Calculations on rhombohedral Na1 O6 Sc1 Ti2 in R3 with PBE0 yield an electronic permittivity of 3.59, a lowest optical vibration at Γ of 112 cm⁻¹ and a highest vibration at Γ, with the longitudinal shift of 779 cm⁻¹.

With HSE06, on the structure from r2SCAN+U, we obtain for orthorhombic lithium nickel dioxide in Pmmn an electronic permittivity of 5.79.